{"formula": "octafluorocyclobutane adsorbed on bare Mo(110)", "case": "undissociated, 0.89 molecules/nm²", "xc": "vdW-DF2", "remark": "the same calculation in r2SCAN+rVV10 missed its lab check", "adsorbate binding energy Eb (more negative = stronger binding) [eV]": -0.32}
{"formula": "gas-phase ion-pair formation e⁻ + Hf(NMe2)2(OiPr) → Hf(NMe2)2⁺ + OiPr⁻ + e⁻", "xc": "r2SCAN-D4//ωB97X-D3(BJ)", "remark": "not checked against measurements", "thermochemical reaction threshold ΔE(0 K) [eV]": 9.01}